At the PBE0-D3(BJ) level, the gas-phase reaction Ga(triaz)3 → Ga(triaz)2 + triaz (triaz: 1,3-diisopropyltriazenido) shows a d_min(Ga-N) to the leaving ligand in the reactant of 2.073 Å, a r_max(Ga–N), leaving ligand, reactant of 2.079 Å, a total Wiberg-Mayer bond order to the leaving ligand of 0.96, a q_Bader(leaving ligand) in the reactant of -0.61 e and an electronic dissociation energy to unrelaxed fragments of 400 kJ/mol. At the PBE0-D3(BJ) level, the gas-phase reaction Ga(triaz) → Ga + triaz (triaz: 1,3-diisopropyltriazenido) shows a d_min(Ga-N) to the leaving ligand in the reactant of 2.150 Å, a r_max(Ga–N), leaving ligand, reactant of 2.157 Å, a total Wiberg-Mayer bond order to the leaving ligand of 1.09, a q_Bader(leaving ligand) in the reactant of -0.65 e and an electronic dissociation energy to unrelaxed fragments of 358 kJ/mol. According to PBE0-D3(BJ), the gas-phase reaction GaCl2(Me-amd) → GaCl2 + Me-amd (Me-amd: N,N'-dimethylacetamidinato) has a d_min(Ga-N) to the leaving ligand in the reactant of 1.962 Å, a r_max(Ga–N), leaving ligand, reactant of 1.965 Å, a total Wiberg-Mayer bond order to the leaving ligand of 1.08, a q_Bader(leaving ligand) in the reactant of -0.47 e and an electronic dissociation energy to unrelaxed fragments of 434 kJ/mol. According to PBE0-D3(BJ), the gas-phase reaction Ga(iPr-amd) → Ga + iPr-amd (iPr-amd: N,N'-diisopropylacetamidinato) has a d_min(Ga-N) to the leaving ligand in the reactant of 2.122 Å, a r_max(Ga–N), leaving ligand, reactant of 2.131 Å, a total Wiberg-Mayer bond order to the leaving ligand of 1.07, a q_Bader(leaving ligand) in the reactant of -0.63 e and an electronic dissociation energy to unrelaxed fragments of 388 kJ/mol.